Computed values

Calculations on antimony incorporated on the sulfur sublattice (next to 1 In, 2 Mg and 1 Sc) in MgScInS4 (Imma, no. 74) (1 in 16) with HSE06 hybrid DFT (remark: doubtful) yield a net spin moment of the cell of 1 μB and a largest spin moment on one atom of 0.502 μB.
Calculations on fluorine incorporated on the oxygen sublattice (site 1 of 3) in Li3MnO4 (Pmn2_1, no. 31) (12.5% F) with SOGGA yield a net spin moment of the cell of 5 μB and a largest spin moment on one atom of 2.559 μB.
With r2SCAN meta-GGA, we obtain for cesium incorporated on the rubidium sublattice (12-fold site) in Rb3CrH6 (Fm-3m, no. 225) (1 in 12) a net spin moment of the cell of 12 μB and a largest spin moment on one atom of 2.341 μB.
Calculations on a neutral Hf vacancy (site 1 of 2) in Pb3Hf2SnO9 (P3m1) (30-atom cell) with r2SCAN meta-GGA (remark: doubtful: the moment doesn't fit the electron count, so bands are partly filled on this k-mesh) yield a net spin moment of the cell of 3.125 μB and a largest spin moment on one atom of 0.977 μB.
Calculations on phosphorus incorporated on the cadmium sublattice in wurtzite CdTe (P6_3mc, no. 186) (1 in 18) with DFT (PBEsol) (remark: doubtful: the moment doesn't fit the electron count, so bands are partly filled on this k-mesh) yield a net spin moment of the cell of 0.750 μB and a largest spin moment on one atom of 0.256 μB.
With r2SCAN meta-GGA, we obtain for a neutral bismuth-site vacancy in a sheet of BiRhBr6 (32-atom cell) a net spin moment of the cell of 3 μB and a largest spin moment on one atom of 0.338 μB.
Calculations on a neutral vanadium-site vacancy (5-fold site) in TaNbV2O10 (P1, no. 1) (28-atom cell) with r2SCAN+D3(BJ) (remark: doubtful) yield a net spin moment of the cell of 1 μB and a largest spin moment on one atom of 0.803 μB.
Calculations on a neutral plutonium-site vacancy in PuCl3 (P6_3/m, no. 176) (24-atom cell) with DFT (PBEsol) yield a net spin moment of the cell of 22 μB and a largest spin moment on one atom of 4.308 μB.
With HSE06 hybrid DFT, we obtain for tin incorporated on the boron sublattice in chalcopyrite CuBS2 (1 in 8) (remark: doubtful) a net spin moment of the cell of 0.500 μB and a largest spin moment on one atom of 0.111 μB.
With N12, we obtain for a neutral Pb-on-Se antisite (next to 3 Ba, 2 Pb and 1 Sr) in Ba2SrPbSe4 (P2/m) (32-atom cell) a net spin moment of the cell of 2 μB and a largest spin moment on one atom of 0.432 μB.
With r2SCAN meta-GGA, we obtain for Bi substituting for Te in Fr2ZnTe2 (C2/c) (1 in 12) a net spin moment of the cell of 1 μB and a largest spin moment on one atom of 0.338 μB.
With r2SCAN+rVV10, we obtain for a neutral selenium interstitial in Y2MnSe4 (Fd-3m, no. 227) (28-atom cell) a net spin moment of the cell of 20 μB and a largest spin moment on one atom of 4.482 μB.
Calculations on lead incorporated on the germanium sublattice in spinel Ni2GeO4 (1 in 4) with vdW-DF2 (remark: doubtful: the moment doesn't fit the electron count, so bands are partly filled on this k-mesh) yield a net spin moment of the cell of 15.07 μB and a largest spin moment on one atom of 1.541 μB.
Calculations on cobalt incorporated on the aluminum sublattice in Ag2Al2Se3Te (C2, no. 5) (25% Co) with r2SCAN meta-GGA yield a net spin moment of the cell of 2.026 μB and a largest spin moment on one atom of 2.187 μB.
With TM, we obtain for tin incorporated on the bismuth sublattice in GdBi2O4Cl (P4/mmm, no. 123) (under -3% of biaxial strain in the (001) plane, 25% Sn) (remark: doubtful: the cell isn't fully relaxed) a net spin moment of the cell of 13.32 μB and a largest spin moment on one atom of 6.736 μB.
With r2SCAN meta-GGA, we obtain for tellurium incorporated on the ruthenium sublattice in hexagonal perovskite Ba3CaRu2O9 (1 in 4) (remark: not the ground state) a net spin moment of the cell of 8 μB and a largest spin moment on one atom of 1.581 μB.
With r2SCAN meta-GGA, we obtain for bromine incorporated on the oxygen sublattice in LiNbO3-type MgTiO3 (1 in 24) a net spin moment of the cell of 1 μB and a largest spin moment on one atom of 0.364 μB.
With r2SCAN+rVV10, we obtain for cadmium incorporated on the copper sublattice in AgCuF6 (R-3, no. 148) (1 in 4) a net spin moment of the cell of 1 μB and a largest spin moment on one atom of 1.050 μB.
Calculations on Re substituting for Si in tetragonal SiS2 (I-42d) (1 in 8) with r2SCAN meta-GGA yield a net spin moment of the cell of 0.998 μB, a largest spin moment on one atom of 0.671 μB and a median energy of the optical transitions of 6.269 eV.
Calculations on a neutral bromine-site vacancy (site 1 of 2) in Na2AgSbBr6 (R3, no. 146) (40-atom cell) with TASK yield a net spin moment of the cell of 0.997 μB and a largest spin moment on one atom of 0.389 μB.
With r2SCAN meta-GGA, we obtain for antimony incorporated on the molybdenum sublattice (site 2 of 3) in TaMo3Se6Te2 (P3m1, no. 156) (1 in 9) (remark: doubtful) a net spin moment of the cell of 1.988 μB.
Calculations on a neutral oxygen-site vacancy (site 11 of 12) in PbBi3Fe3TiO12 (P1, no. 1) (40-atom cell) with r2SCAN meta-GGA (remark: not the ground state) yield a net spin moment of the cell of 28 μB and a largest spin moment on one atom of 3.857 μB.
Calculations on hafnium incorporated on the zinc sublattice (site 2 of 8) in ZnS (P3m1, no. 156) (1 in 24) with r2SCAN meta-GGA (remark: doubtful: the moment doesn't fit the electron count, so bands are partly filled on this k-mesh) yield a net spin moment of the cell of 1.875 μB and a largest spin moment on one atom of 0.799 μB.
Calculations on chlorine incorporated on the oxygen sublattice (site 1 of 2) in Na5NpO6 (C2/m, no. 12) (1 in 18) with PBEsol+U yield a net spin moment of the cell of 1 μB and a largest spin moment on one atom of 0.995 μB.